First-principles data

When cleavage of CH3NH2* into CH3* and NH2* on δ-Ni2Si(100) terminated by Ni (axis convention b < a < c) is calculated with harmonic transition-state theory on RPBE//rev-vdW-DF2, the log₁₀ of the forward rate constant kf (s⁻¹) at 200 °C is -7.4, the log₁₀ of the forward rate constant kf (s⁻¹) at 300 °C is -3.8, the log₁₀ of the forward rate constant kf (s⁻¹) at 400 °C is -1.3, the log10 of the site-normalized backward rate constant in s⁻¹ at unit coverages, 300 °C is -2.9 and the log10 of the reactive sticking coefficient at 300 °C is -13.4.
We ran rev-vdW-DF2 on Mo_5 cluster on monolayer MoTe2 (unreacted with the surface) (remark: the same calculation in r2SCAN+rVV10 missed its lab check; the flat form isn't level) and found that its energy of the heaped or upright form less the flat-lying form is -1.40 eV.